Calculated properties

Q: What does r2SCAN+D3(BJ) give for rhombohedral Sb2Se2Te (R3m) (remark: doubtful: it includes the strain energy of another functional's geometry)?
A: The formation energy is -0.23 eV per atom.

Q: What does PBE+D3(BJ) give for a nanosheet of α-titanium nitride iodide (Pmmn) (1L)?
A: The formation energy is -1.28 eV per atom.

Q: What does MACE-MPA-0 (machine-learned potential) give for rhombohedral Ti3InO6 (R3)?
A: The formation energy is -2.68 eV per atom.

Task: estimate the PBE+D3(BJ) result for monoclinic YScCl2 (P2/m).
Answer: formation energy -1.55 eV per atom

Q: What does PBEsol give for PdNiSi2 (Pmmn)?
A: The formation energy is -0.53 eV per atom.

Q: What does r²SCAN give for Cs2PdI2Br4 (I4/mmm)?
A: The formation energy is -1.25 eV per atom.

Task: estimate the PBE result for CuCr2Se4 (Fd-3m).
Answer: formation energy -0.48 eV per atom

Q: What does PBEsol+D3(BJ) give for tetragonal NaBiSeS (I41md) (remark: doubtful: it includes the strain energy of another functional's geometry)?
A: The formation energy is -0.79 eV per atom.

Task: estimate the MACE-MPA-0 (machine-learned potential) result for monoclinic NiAgCu2 (P21/m).
Answer: formation energy 0.14 eV per atom

Task: estimate the PET-OMat-S+D3(BJ) (machine-learned potential) result for beta-trigermanium tetranitride (P63/m).
Answer: formation energy -0.20 eV per atom
When Ge3N4 (phase not stated) is measured, the formation enthalpy is -15.7 kcal/mol (298 K).

Task: estimate the LAK result for a nanosheet of 1T-hafnium(IV) selenide (P-3m1) (1L) (remark: doubtful: it includes the strain energy of another functional's geometry).
Answer: formation energy -1.44 eV per atom

Task: estimate the SevenNet-l3i5+D3(BJ) (machine-learned potential) result for monoclinic YSc2In2N5 (C2/m).
Answer: formation energy -1.15 eV per atom